DFT results

According to r2SCAN+rVV10, HgAs2O6 in P-31m, trigonal (+2.25% biaxial strain parallel to (0001)) has a lowest zone-centre optic mode frequency (negative when imaginary) of 103.6 cm^-1. According to GGA-PBE, Cs2NaGaF6 in Fm-3m has a calculated lowest direct bandgap of 5.694 eV. According to r2SCAN+rVV10, MoWS2Te2 in P-6m2, hexagonal (P = 6 GPa) (remark: without LO-TO splitting) has a highest Γ-point phonon frequency of 421 cm^-1. According to LDA, GaInCu2Ni2 in P-6m2, hexagonal has a calculated E_gap of 0.00 eV. According to GGA-PBE, Zr2LaKO6 in P4/mmm, tetragonal (P = 10 GPa) has a V/N of 13.6 Å3/atom. According to rigid-ion Morse (force field), GeSiO4 in Cmmm, orthorhombic (+2.4% biaxial strain parallel to (001)) has a strain energy of 13.50 meV per atom and an average in-plane stress (tensile positive) of 9.474 GPa. At the GGA-PBEsol level, PbRuSr2O6 in P4/mmm, tetragonal (remark: doubtful) shows a density of electronic states g(E) within roughly 0.2 eV on either side of the Fermi level of 0.202 states/eV per atom, a spin polarization P close to the Fermi level of -44.28 % and a max. atomic spin moment m_s of 1.637 Bohr magnetons. According to PET-OMat-S (machine-learned potential), Pd5Hf in F-43m, cubic (P = 2.5 GPa) has a V/N of 16.2 Å3/atom. At the GGA-PBE level, Mn2SeTe in P-4m2 (on the lattice of Zn2SeTe) (remark: doubtful) shows a density of electronic states g(E) within roughly 0.2 eV on either side of the Fermi level of 0.500 states/eV per atom. At the GGA-PBE level, AlLaSc2O6 in R3, rhombohedral (P = 9 GPa) shows a CBM effective mass of 1.35 mₑ. According to HSE, LaBiAl2O6 in R32 has a calculated lowest direct bandgap of 3.990 eV. At the r²SCAN level, a 2D sheet of AlCl3 (+1% in-plane biaxial strain) shows a calculated lowest direct bandgap of 6.272 eV.